reaction Mo((CH3)3CN)2(N(CH3)2)2(g) + 2 BH3(g) → Mo(s) + 2 BH2N(CH3)2(g) + 3 C2H4(g) + 2 HCN(g) + 3 H2(g) by ωB97M-V with measured sublimation enthalpies (remark: this method missed its lab check) => ΔrH(298 K) 1.13 eV